- ScSr2TaO6 in No. 25, +0.5% uniaxial strain along [100]: GGA-PBE average transverse strain -0.115 %
- BiTeCl in No. 186: PBE+D3(BJ) (remark: doubtful) average high-frequency dielectric constant 9.493, direction-averaged n(0) 3.081